| Compound | Symmetry | Case | Method | Remark | Result |
|---|---|---|---|---|---|
| Ti3Cu2NiGaAl2 | Amm2 | - | GGA-PBEsol | without LO-TO splitting | highest optical phonon frequency at Γ 343 cm-1 |
| FeRuAl4 | Cmmm | - | PET-OMAD-S (machine-learned potential) | - | vt (polycrystal) 4.170 km/s; Debye temperature from elastic constants 584.2 K |
| MgZn3SeTe3 | R3m | - | PET-MAD-S 1.6 (machine-learned potential) | - | frequency of the lowest Γ-point optical mode (negative values denote imaginary frequencies) 32.56 cm-1 |
| CdHg2Zn2Se5 | I-4m2 | +1% isotropic strain within the (001) plane | HSE | - | theoretical Eg^dir 0.963 eV |
| low-pressure magnesium boronitride | - | +1.6% equibiaxial strain in (10-10), other strain components zero | HSEsol | - | theoretical band gap 2.43 eV |
| TiSi3C4 | P3m1 | +0.8% uniaxial strain along [1-100] | PET-OMat-S (machine-learned potential) | - | atomic volume 11.3 Å^3/atom |
| MgInAlSe4 | I-4 | +1.5% isotropic strain within the (110) plane | GGA-PBEsol | - | atomic volume 27.2 Å^3/atom |
| CsRb2PF6 | R3 | - | SevenNet-0 (machine-learned potential) | - | Voigt–Reuss–Hill shear modulus 4.18 GPa; Young's modulus (Voigt–Reuss–Hill average) 11.71 GPa; C11 25.36 GPa; C12 21.91 GPa; C13 12.99 GPa; C33 30.01 GPa |
| Ni2CuAl | I-4m2 | - | DFT-LDA | - | near-Fermi-level density of states (DOS, window half-width ≈ 0.2 eV) 0.484 states/eV per atom; mean magnitude of the group velocity on the Fermi surface 4.975 10⁵ m/s |
| CaZn4Se5 | I-4m2 | - | HISS | - | theoretical band gap 2.78 eV |
| cadmium diarsenide (CdAs2) | I4122 | - | GGA-PBEsol | - | C44 31.63 GPa; Poisson's ratio (Hill) 0.305 |
| Mn2InGa2 | Cmmm | - | PET-OMat-S (machine-learned potential) | not the ground state | ΔHf 0.09 eV atom⁻¹ |
| Ba2LiAuAs2 | P-6m2 | -2% biaxial strain in the (10-10) plane | GGA-PBEsol | without LO-TO splitting | highest optical phonon frequency at Γ 374 cm-1 |
| Ga5PBi3Sb | R3m | - | N12 | - | atomic volume 29.0 Å^3/atom |
| TaV3O10 | P1 | - | HSE | - | Γ-point frequency of the computational cell's topmost phonon branch 1052 cm-1; ΔH_mix relative to Ta2O5 (C2/c) and V2O5 (C2/c) 2.662 meV/atom |
| IrPt2Ag | Pmmm | on the lattice of IrPt2Cu | PET-OMat-S (machine-learned potential) | without LO-TO splitting | highest optical phonon frequency at Γ 231 cm-1 |